DFT results

Q: What does RS-DDH give for GaInPSb (No. 9)?
A: The calculated band gap is 0.76 eV.

Task: estimate the RS-DDH result for CaV<sub>2</sub>O<sub>6</sub> (calcium metavanadate) (No. 12) (biaxially strained by -3% in the (001) plane).
Answer: calculated band gap 5.43 eV